Simulation summary

| formula | space group | case | method | remark | result |
|---|---|---|---|---|---|
| La₂AsSe | I4₁/amd | Sn-on-As substitution (SnAs), 1 in 8 | HSE06 hybrid DFT | - | ΔE_sub 2.0 eV |
| TiHf₄S₄Se₆ | P3m1 | neutral S vacancy (VS) (site 1 of 4), 45-atom cell | rVV10 | - | N(E) within ~0.4 eV of E_F 0.336 states/eV per atom |
| orthorhombic Cu₂GeSe₃ | - | (010) surface, 11.7 Å film | r2SCAN meta-GGA | - | mean NN distance 2.348 Å; z_max − z_min of the slab's atomic positions 9.974 Å; shortest interatomic distance d_min 2.322 Å |
| Ni₅Co₅Y₂ | Pmmm | - | GGA-PBEsol | - | N(E) within ~0.4 eV of E_F 1.256 states/eV per atom; spin polarization around the Fermi energy -52.14 %; max. atomic spin moment m_s 1.488 μ_B |
| ZnN₆ | P1 | Ni-on-Zn substitution (NiZn), 1 in 4 | EV93 | - | total magnetization of the cell 2.011 μ_B; max. atomic spin moment m_s 1.483 μ_B |
| Cu₉Ca₂Sr | C2/m | - | GGA-PBEsol | doubtful: it relaxed to a cell whose proportions differ from the given one's by over 8% | heat of formation -0.1 eV/atom |
| rock-salt PbTe | Fm-3m | neutral Pb vacancy, 32-atom cell | r2SCAN meta-GGA | doubtful: the moment doesn't fit the electron count, so bands are partly filled on this k-mesh | total magnetization of the cell 0.977 μ_B; max. atomic spin moment m_s 0.082 μ_B |
| Ba₅SbP₂ | Fmmm | - | GGA-PBEsol | - | N(E) within ~0.4 eV of E_F 0.612 states/eV per atom |
| LuNaO₂ | R3̄m | (101̄0) surface, 3.8 Å film | HSE06 hybrid DFT | doubtful: it includes the strain energy of another functional's geometry | surface energy per unit area 1.4 J m-2 |
| RuNi2Cu | P4/mmm | (110) surface, 5.4 Å film | BEEF-vdW | doubtful: it includes the strain energy of another functional's geometry | surface energy per unit area 2.2 J m-2 |
| Sn₃CdSe₄ | R3̄m | neutral Sn-on-Se antisite (SnSe) (next to 6 Sn), 32-atom cell, from the pure elements | r2SCAN meta-GGA | doubtful | energy of formation 1.9 eV |
| Ta₂TiGe₆ | - | (001)-oriented slab, about 14 Å thick ({0001} on the underlying hexagonal axes), with Zr for the outermost Ta | HSE06 hybrid DFT | - | WF 3.5 eV |